Simulation summary

- one oxygen atom introduced into the amorphous Pd80Si20 structure, in one cell, at the most stable site, with nearby atoms Si 1.65, Pd 2.22, Pd 2.23, Pd 2.33 Å away: r²SCAN (remark: a learned potential made the glass) AIM charge of O -1.30 e, partial atomic volume Ω_O (rough estimate) 8.7 Å³, maximum host-atom displacement (Pd atom) 0.39 Å
- quartz-type GeO2, (Hf_Ge–P_Ge) defect complex, defect charge of +1: r²SCAN Bader charge on a single O atom at 2.9 Å from the defect centre, the higher of 2 distinct values there -1.24 e, net Bader charge of one oxygen atom located 3.2 Å from the centre of the defect -1.25 e, net Bader charge of one germanium atom located 3.4 Å from the centre of the defect 2.53 e, q_Bader(Ge) averaged over 2 atoms 3.8 Å from the defect center 2.52 e, net Bader charge of one germanium atom located 4.1 Å from the centre of the defect 2.52 e, net Bader charge of one germanium atom located 4.6 Å from the centre of the defect 2.54 e
- β-Ga2O3 (space group No. 12), (F_O–Sn_Ga) defect complex, q = 0, sites: O (3 Ga at 1.84–1.94 Å) and Ga (6 O at 1.94–2.07 Å): r²SCAN net Bader charge of one oxygen atom located 3.3 Å from the centre of the defect -1.29 e, net Bader charge of one gallium atom located 3.4 Å from the centre of the defect 1.92 e, q_Bader(O) averaged over 4 atoms 3.5 Å from the defect center -1.30 e, net Bader charge of one gallium atom located 3.9 Å from the centre of the defect 1.92 e, net Bader charge of one oxygen atom located 4.2 Å from the centre of the defect -1.31 e
- monoclinic HfO2 (space group P21/c), F on O's site next to Lu on Hf's site, charge 0, on the O site with 3 Hf at 2.04 to 2.14 Å: r²SCAN net Bader charge of one oxygen atom located 5.0 Å from the centre of the defect -1.35 e
- adsorbate-free Ni(111), O atom (in ClMoO2; bonded to Mo, and to Ni of the surface; one of 2 alike) of the adsorbed product of the step MoO2Cl2 → MoO2Cl* + Cl*, coverage = 1.20/nm2: r²SCAN on r²SCAN+rVV10 geometries (remark: the product may have lower forms) ground-state q_Bader(O) -0.89 e, O Bader charge (core-hole state, incl. hole charge) -0.64 e, extra electrons in the adsorbate's Bader volumes with the core hole relative to the ground state (overestimate of charge transfer) 0.86
- a-Ta2O5 with OH coverage of 4.7 nm⁻², surface O atom (bonded to Ta; accepting an H bond from N; 0.4 Å below the adsorbate-free surface's top heavy atom) beside reacted SiMe3(NMe2) (turned into C5H16NSi (with H from the slab, with no bond to the surface)), coverage = 0.79/nm2: r²SCAN on r²SCAN+rVV10 geometries (remark: one small patch, and a learned potential made the glass; the surface is metastable, as it has a lower form; other products may be lower) ground-state q_Bader(O) -1.08 e, O Bader charge (core-hole state, incl. hole charge) -0.65 e
- cubic Sc2O3 (space group Ia-3), Mg on Sc's site next to a vacancy of O, charge -1, on the Sc site with 6 O at 2.12 Å, atom: O with 3 Sc at 2.05 to 2.13 Å and 1 Mg at 2.13 Å, 2.1 Å from the defect: r²SCAN (remark: leaves out electrons in basins with no nucleus) O Bader charge q (ground state) -1.42 e, change in O Bader charge relative to the perfect crystal -0.04 e
- α-cristobalite SiO2(101) surface with 4.9 single silanol groups per nm², O atom (in C4H10GaO3; bonded to H and O; donating an H bond to O) of the adsorbed product of the step O-GaEt2* + O3 → O-GaEt(CH2CH2-OOOH)* (earlier: GaEt3 binds at O-H and loses Et as C2H6), coverage = 0.61/nm2: r²SCAN on r²SCAN+rVV10 geometries (remark: the product may have lower forms) ground-state q_Bader(O) -0.61 e
- baddeleyite (ZrO2), (Ge_Zr–Sr_Zr) defect complex, defect charge of -2: r²SCAN net Bader charge of one oxygen atom located 3.1 Å from the centre of the defect -1.35 e, net Bader charge of one oxygen atom located 3.2 Å from the centre of the defect -1.35 e, q_Bader(O) averaged over 2 atoms 3.3 Å from the defect center -1.29 e, q_Bader(O) averaged over 2 atoms 3.4 Å from the defect center -1.32 e, net Bader charge of one oxygen atom located 3.8 Å from the centre of the defect -1.34 e, net Bader charge of one oxygen atom located 4.0 Å from the centre of the defect -1.36 e
- Si0.5Ge0.5(100)-(2×1), with one Cl on each dimer atom, O atom (in C4H10AlO; bonded to C and Al) of reacted AlMe2(OiPr) (split into C4H10AlClO (with Cl from the slab, with no bond to the surface) and CH3 (on Ge)), coverage 0.82 per nm²: r²SCAN on r²SCAN+rVV10 geometries (remark: one random arrangement of the alloy; other products may be lower) ground-state q_Bader(O) -1.41 e, O Bader charge (core-hole state, incl. hole charge) -0.78 e, extra electrons in the adsorbate's Bader volumes with the core hole relative to the ground state (overestimate of charge transfer) 0.19
- hydroxylated α-Al2O3 (0001) facet with bridge-bonded OH at a surface concentration of 15.3/nm², surface O atom (bonded to H and 2 Al, and to Ga of the adsorbate; donating an H bond to O; 0.1 Å above the adsorbate-free surface's top heavy atom) beside intact adsorbed Ga(NMe2)3, coverage = 0.73/nm2: r²SCAN on r²SCAN+rVV10 geometries ground-state q_Bader(O) -1.45 e, O Bader charge (core-hole state, incl. hole charge) -0.91 e
- clean GaAs(110), O atom (bonded to 2 O) of intact adsorbed O3, coverage = 0.74/nm2: r²SCAN on r²SCAN+rVV10 geometries (remark: at best metastable, as a reacted form is lower; a bond of the surface opens) ground-state q_Bader(O) -0.11 e
- clean hexagonal La2O3(0001), O atom (bonded to H and C, and to La of the surface; donating an H bond to O) of intact adsorbed acetylacetone (enol), coverage = 0.83/nm2: r²SCAN on r²SCAN+rVV10 geometries (remark: at best metastable, as a reacted form is lower) ground-state q_Bader(O) -1.25 e
- a-InGaZnO4 with OH coverage of 6.9 nm⁻², surface O atom (bonded to 2 Zn, and to Hf of the adsorbate; accepting an H bond from O; 1.7 Å below the adsorbate-free surface's top heavy atom) beside the adsorbed product of the step O-H* + O-Hf(NMe2)3* → (O)2Hf(NMe2)2* + HNMe2 (earlier: Hf(NMe2)4 binds at O-H and loses NMe2 as HNMe2), coverage = 0.86/nm2: r²SCAN on r²SCAN+rVV10 geometries (remark: one small patch, and a learned potential made the glass; the surface is metastable, as it has a lower form; the product may have lower forms) ground-state q_Bader(O) -1.28 e, O Bader charge (core-hole state, incl. hole charge) -0.79 e
- adsorbate-free W(110), O atom (in OH; bonded to H, and to 3 W of the surface) of the adsorbed product of the step H2O → OH* + H* (H2O dissociates at a bond to H), coverage = 0.88/nm2: r²SCAN on r²SCAN+rVV10 geometries (remark: the product may have lower forms) ground-state q_Bader(O) -1.35 e, O Bader charge (core-hole state, incl. hole charge) -0.93 e, extra electrons in the adsorbate's Bader volumes with the core hole relative to the ground state (overestimate of charge transfer) 0.45
- hydroxylated anatase TiO2(001), with 4.7 terminal OH per nm², O atom (in CH3O3S; bonded to S; accepting an H bond from O) of reacted MeSO3H (split into CH3O3S (on Ti) and H (on O)), coverage 0.78 per nm²: r²SCAN on r²SCAN+rVV10 geometries (remark: the real surface's full reconstruction is left out; other products may be lower) ground-state q_Bader(O) -1.34 e, O Bader charge (core-hole state, incl. hole charge) -0.75 e, extra electrons in the adsorbate's Bader volumes with the core hole relative to the ground state (overestimate of charge transfer) 0.17